Calculated properties

compound; space group; theory; remark; electron effective mass m* [m_e]
Hf2PtS4Se2; P3m1; optB88-vdW; -; 0.65
In6Si5; R-3c, #167; r2SCAN+D3(BJ)-ATM; -; 0.06
LiCrSe2; R3m, #160; r2SCAN+rVV10; -; 0.63
RbMgBi; P4/nmm; mBEEF; -; 0.09
SrMgAsH; P3m1, #156; r²SCAN; doubtful: two programs disagree under PBEsol; 0.34
HgMg3STe3; P3m1; GGA-PBEsol; -; 0.09
K2ZnGeO4; I-4; BEEF-vdW; -; 0.41
WMoS2Se2; P-6m2, #187; HSE06+D3(BJ); -; 0.43
FrAu2CuSe2; C2/m, #12; r²SCAN; -; 0.35
NaInHfF6; P312, #149; r²SCAN; -; 0.73
W3Te5O; Cm, #8; rVV10; doubtful; 0.74
BaCa3S4; P4/mmm; DFT-LDA; -; 0.40
Ga7P2As2Sb3; I-4m2, #119; r²SCAN; -; 0.06
Mg2ZnSTe2; Imm2, #44; HSE; -; 0.21
MgV2Cl6; C2/m, #12; HSE06+D3(BJ); "not the ground state; doubtful"; 1.05
BeCd4SeTe4; Imm2, #44; DFT-LDA; -; 0.07
RbMgAuTe2; Cmme, #67; r²SCAN; doubtful; 0.36
YSc3In2N6; P2/m, #10; WC; -; 0.27
CsAcSeTe; R3m, #160; r²SCAN; -; 0.52
Ti2N2O; I4/mmm, #139; r²SCAN; doubtful; 0.31
CsLiPdF6; P312, #149; r²SCAN; doubtful; 4.95
Zn3InAlSe5S; R3, #146; r²SCAN; -; 0.18
chalcopyrite LiGaSe2; -; HISS; -; 0.26
ScAlO3; R3c; mBJ; doubtful; 3.21